Compound & System & Functional & Remark & Result \\
\hline
free-standing (112) slab of tetragonal (P42/nmc) ZrO$_{2}$ with 3 cation layers & indexing cell: 3.6 × 3.6 × 5.2 Å, adsorbates: none, symmetry: constrained & r2SCAN+rVV10 & not checked against measurements; keeps its phase only while its symmetry is held & mean cation Bader charge in cation layer 1 (counted from the surface, mean of both faces) 2.59 e; mean cation Bader charge in cation layer 2 (counted from the surface, mean of both faces) 2.62 e \\
unsupported 8-cation-layer (011) slab cleaved from ferroelectric o-HfO$_{2}$ (Pca21) & polar direction c, strained +3% along both in-plane directions, no surface passivation, sides designated by the polarization of the bulk-truncated slab & r2SCAN+rVV10 & not checked against measurements; the film left that phase as it relaxed, and what it became depends on the search & mean cation Bader charge in cation layer 1 (counted from the polarization's positive face) 2.61 e; mean cation Bader charge in cation layer 2 (counted from the polarization's positive face) 2.63 e; mean cation Bader charge in cation layer 3 (counted from the polarization's positive face) 2.64 e; mean cation Bader charge in cation layer 4 (counted from the polarization's positive face) 2.65 e; mean cation Bader charge in cation layer 5 (counted from the polarization's positive face) 2.65 e; mean cation Bader charge in cation layer 6 (counted from the polarization's positive face) 2.64 e \\
free-standing (001) slab of tetragonal (P42/nmc) Hf$_{0.5}$Zr$_{0.5}$O$_{2}$ with 6 cation layers & alternating Hf/Zr planes, 2 Cl substituting for each of 1 O per 26 Å² per side, indexed to a 3.6 × 3.6 × 5.2 Å cell & r2SCAN+rVV10 & not checked against measurements; the film left that phase as it relaxed, and what it became depends on the search & mean cation Bader charge in cation layer 1 (counted from the surface, mean of both faces) 2.57 e; mean cation Bader charge in cation layer 2 (counted from the surface, mean of both faces) 2.66 e; mean cation Bader charge in cation layer 3 (counted from the surface, mean of both faces) 2.66 e \\
unsupported ultrathin film of rutile-phase TiO$_{2}$ (P42/mnm) consisting of 6 cation planes parallel to (100) & 2×2 supercell, 5 H$_{2}$O adsorbed on each surface per 54 Å² cell & r2SCAN+rVV10 & not checked against measurements & mean cation Bader charge in cation layer 1 (counted from the surface, mean of both faces) 2.32 e; mean cation Bader charge in cation layer 2 (counted from the surface, mean of both faces) 2.36 e; mean cation Bader charge in cation layer 3 (counted from the surface, mean of both faces) 2.36 e \\